First-principles data

HSE06 gives Li2SrGeO4 in I-42m a net magnetization of 0.00 μB per atom.

r²SCAN+rVV10 gives NbOI2 in C2 a net magnetization of 0.00 μB per atom.

r2SCAN gives Sr2HgMoO6 in C2/m a net magnetization of 0.00 μB per atom.

r²SCAN+rVV10 gives zircon-type ZrSiO₄ a net magnetization of 0.00 μB per atom.

r²SCAN+rVV10 gives RbTl₂BrCl₂ in #123 a net magnetization of 0.00 μB per atom.

r²SCAN+rVV10 gives ZnC₂N₃ in #12 a net magnetization of 0.00 μB per atom.

PBEsol predicts that Ca₂MgNi₃N₃ in #131 has a net magnetization of 0.00 μB per atom.

r²SCAN+rVV10 gives CsAlTe₂ in #119 a net magnetization of 0.00 μB per atom.

r2SCAN predicts that Sc₂Sn₇ in #59 has a net magnetization of 0.00 μB per atom.

r2SCAN gives Zn₇Nb₂N₈ in #216 a net magnetization of 0.00 μB per atom.

r²SCAN+rVV10 predicts that Cs2TeS2 in Cmc21 has a net magnetization of 0.00 μB per atom.

r²SCAN+rVV10 gives NdTmSbTe₃ in #25 (remark: 4f moments left out) a net magnetization of 0.00 μB per atom.

r2SCAN gives Cs₃Ta₃O₆(BO₃)₂ in #157 a net magnetization of 0.00 μB per atom.

r2SCAN gives CsRuIrAs₂ in #119 a net magnetization of 0.00 μB per atom.

r2SCAN predicts that LiHCl₂ in #31 has a net magnetization of 0.00 μB per atom.

optB86b-vdW predicts that SnICl in #62 has a net magnetization of 0.00 μB per atom.

r²SCAN+rVV10 predicts that Bi5CuS8 in C2/m has a net magnetization of 0.00 μB per atom.

r2SCAN gives Rh5Cd2In37 in P422 a net magnetization of 0.00 μB per atom.

r2SCAN predicts that LiDyPdBi in #216 (remark: 4f moments left out) has a net magnetization of 0.00 μB per atom.

r2SCAN predicts that TlNi₂S₃ in #164 has a net magnetization of 0.00 μB per atom.

r²SCAN+rVV10 gives ScZrTc in #107 (remark: the magnetic order is undecided) a net magnetization of 0.11 μB per atom.

r2SCAN gives epsilon carbide (Fe₃C) a net magnetization of 1.75 μB per atom. In experiments on Fe3C (cementite, Pnma), the saturation moment per atom is 1.2 μB (291 K, average per Fe atom at 18 C).

r²SCAN+rVV10 predicts that LiMgCl3 in R-3 has a net magnetization of 0.00 μB per atom.

r²SCAN+D4 predicts that BiCdTe in #166 has a net magnetization of 0.00 μB per atom.